When Au2Sn (space group Fm-3m) is calculated with SCAN, the volume per atom is 21.6 Å3/atom.
When Y2ScBN4 (space group I-4m2) is calculated with r2SCAN, the volume per atom is 12.5 Å3/atom.